First-principles data

TaNb2Sn (space group Ama2) / r2SCAN / heat of formation -0.18 eV atom⁻¹